LaB6 (Pm-3m, No. 221), neutral point defect La_{i}, 28-atom host supercell, La-rich regime; rSCAN (remark: doubtful: it includes the strain energy of another functional's geometry); energy of formation: 10.3 eV
MgInAlO4 (Imma, No. 74), neutral point defect O_{i}, 28-atom cell, chemical potentials of the pure elements; SevenNet-l3i5 (machine-learned potential); energy of formation: 1.3 eV
ordered Sn0.375Ge0.625 (R3m, No. 160), neutral point defect F_{i}, 32-atom host supercell, Ge-rich regime; LDA (remark: doubtful: it includes the strain energy of another functional's geometry); energy of formation: -2.6 eV
NbSn2S4Se2 (P3m1, No. 156), neutral point defect Sn_{i}, 36-atom cell, chemical potentials of the pure elements; PET-MAD-S 1.6 (machine-learned potential) (remark: doubtful: it includes the strain energy of another functional's geometry); energy of formation: 1.9 eV
Sc2Te3 (R-3m, No. 166), neutral point defect Va_{Te} (3-fold site), 35-atom host supercell, Te-rich regime; PBE+D3(BJ); energy of formation: 3.1 eV
HfNbW2C3 (R3m, No. 160), neutral point defect C_{i}, 28-atom cell, chemical potentials of the pure elements; PBE; energy of formation: -0.1 eV
AgAl (R-3m, No. 166), neutral point defect Ag_{Al}, 32-atom host supercell, Ag-rich regime; SevenNet-l3i5 (machine-learned potential); energy of formation: -0.3 eV
In4GaAlP6 (P1, No. 1), neutral point defect Ga_{In} (site 2 of 4), 36-atom cell, chemical potentials of the pure elements; PBEsol; energy of formation: -0.3 eV
Si5C3Ge2 (Cm), neutral Ge-on-Si antisite (site 1 of 5), 30-atom cell, from the pure elements; r2SCAN+rVV10 (remark: doubtful: it includes the strain energy of another functional's geometry); energy of formation: 0.6 eV
GeC (Imm2, No. 44), neutral point defect H_{i}, 30-atom host supercell, Ge-rich regime; PBEsol (remark: doubtful: it includes the strain energy of another functional's geometry); energy of formation: -0.2 eV
β-Si3N4 (P63/m, No. 176), neutral point defect Va_{Si}, 42-atom host supercell, Si-rich regime; PBEsol; energy of formation: 12.0 eV
alpha-rhombohedral B, neutral point defect Va_{B} (7-fold site), 48-atom cell, chemical potentials of the pure elements; r2SCAN; energy of formation: 3.3 eV